formula  space group  functional  remark  formation enthalpy [eV atom⁻¹]
ScTaRuFe  No. 99  DFT (LDA)  doubtful: it includes the strain energy of another functional's geometry  -0.4